First-principles data

[MS2] Mg2SeTe (space group P4/mmm, No. 123): effective mass of electrons = 0.25 m_0
[MS-B86bl] YGaCO (space group P63mc): effective mass of electrons = 0.60 m_0
[r²SCAN] lithium rhodium selenide (LiRhSe2) (space group P-3m1, No. 164) (remark: doubtful): effective mass of electrons = 0.53 m_0
[EV93] potassium silver hafnium fluoride (KAgHfF6) (space group P312, No. 149): effective mass of electrons = 0.72 m_0
[PBEsol] PbGe4S2Se3 (space group R3m, No. 160) (remark: doubtful: the gap is so narrow that the bands may be inverted): effective mass of electrons = 0.12 m_0
[r²SCAN] Ba2CaB2Se6 (space group C2/m) (remark: doubtful): effective mass of electrons = 0.90 m_0
[rVV10] Sr4BrCl3I4 (space group P1, No. 1): effective mass of electrons = 0.32 m_0
[PBEsol] strontium gallium sulfide (SrGa2S4) (space group I422, No. 97): effective mass of electrons = 0.41 m_0